Calculated properties

| Crystal | Space group | Method | Remark | Spin-summed Fermi surface area [Å⁻²] | Average Fermi velocity [×10⁵ m/s] | N(EF) [states/(eV atom)] |
|---|---|---|---|---|---|---|
| 9R lithium | - | HSE | not checked against measurements | 31.1 | 9.92 | 0.433 |
| L12 PdCu3 | Pm-3m | TASK | not checked against measurements | 37.8 | 9.28 | 0.357 |
| Ta3AlC2 MAX phase | - | HSE | not checked against measurements; this method found a gap on its coarse mesh, which may be false | 3.51 | 5.70 | 0.0515 |
| ZrCo2Si2 | No. 139 | r²SCAN | not checked against measurements | 23.9 | 5.16 | 0.412 |
| Li2PdGa | No. 216 | LAK | not checked against measurements | 37.4 | 9.95 | 0.338 |
| Ru2NbAl | Fm-3m | r2SCAN + SOC | not checked against measurements; it has a gap in HSE06, so may be no metal | 1.37 | 3.60 | 0.0353 |
| D022 NbPd3 | No. 139 | r²SCAN | not checked against measurements | 22.8 | 5.59 | 0.455 |
| V2GaC | No. 194 | r²SCAN | not checked against measurements | 25.9 | 3.83 | 0.590 |
| LiC6 | P6/mmm | r2SCAN + SOC | not checked against measurements | 24.2 | 8.98 | 0.153 |
| LiRuIn2 | No. 225 | HSE | not checked against measurements | 31.4 | 8.61 | 0.431 |
| purple plague (AuAl2) | - | HSE | not checked against measurements | 30.2 | 13.6 | 0.267 |
| D019 MoIr3 | - | HSE | not checked against measurements | 32.0 | 6.51 | 0.475 |